Formula & Space group & System & Functional & Remark & Result \\
\hline
TaAu & Pmmn & - & HSE06 & - & DOS near EF (about ±0.2 eV) 0.385 states/eV per atom; mean Fermi velocity ⟨vF⟩ 5.302 10⁵ m/s \\
Zn4Te3O & P-43m & - & PBEsol & without LO-TO splitting & highest phonon wavenumber at q = 0 (without LO–TO splitting) 340 1/cm \\
rhombohedral InAl4N5 & R-3m & - & PET-OMat-S+D3(BJ) (machine-learned potential) & - & minimum optical phonon frequency ω_min at the Γ point (imaginary modes negative) 118.6 1/cm; average κL at 300 K 16.80 W/mK; lattice contribution to the thermal conductivity normal to the c axis at 300 K 19.64 W/mK; lattice thermal conductivity κL along c at 300 K 11.11 W/mK; directionally averaged lattice thermal conductivity at 300 K without isotope scattering 16.81 W/mK \\
tetragonal Cs2Ca2PAs & P4mm & - & LDA & - & V/N 33 Å³/atom \\
tetragonal TiNb2Sn & P4_2/mmc & - & MACE-MPA-0 (machine-learned potential) & - & minimum optical phonon frequency ω_min at the Γ point (imaginary modes negative) 85.55 1/cm \\
tetragonal CdBe4Te5 & I-4m2 & - & PET-MAD-S 1.6 (machine-learned potential) & without LO-TO splitting & highest phonon wavenumber at q = 0 (without LO–TO splitting) 495 1/cm \\
Lu2AlGaN4 & C2/m & - & PBEsol & without LO-TO splitting & highest phonon wavenumber at q = 0 (without LO–TO splitting) 628 1/cm \\
rhombohedral InGa4P3As2 & R3m & +0.5% uniaxial deformation along [11-20] & GFN1-xTB (tight binding) & - & total energy per atom referenced to zero strain 0.159 meV per atom; stress along the uniaxial loading direction (positive for tension) 0.435 GPa \\
cubic Ba2LaBiO6 & Fm-3m & - & WC & - & formation energy per atom -2.4 eV/atom \\
hexagonal K4Na2AsP & P-6m2 & - & r2SCAN+rVV10 & - & formation energy per atom -0.5 eV/atom \\
hexagonal V4C2AsSe & P-6m2 & at the lattice parameters of Ti4C2AsSe & HSE06 & - & calculated energy gap 0.0 eV \\
triclinic NbRuNiCu & P-1 & - & r2SCAN+rVV10 & - & V/N 13 Å³/atom \\